DFT results

Crystal  Case  Functional  Remark  Bond distance R(Mo–O) [Å]  Lower end of the Mo–Mo bond-length range [Å]  Upper end of the Mo–Mo bond-length range [Å]  Mo–Si bond length to the adsorbate [Å]
Mo(110) with half a monolayer of O adsorbed at three-fold hollows in a (2×1) pattern  surface Mo atom (bonded to 2 O and 10 Mo, and to Si of the adsorbate; 1.1 Å below the adsorbate-free surface's top heavy atom) beside intact adsorbed Si2H6, at a coverage of 0.89/nm²  r2SCAN+rVV10  partly dissociated, with a bond stretched by over 18%  2.05  2.65  3.18  3.00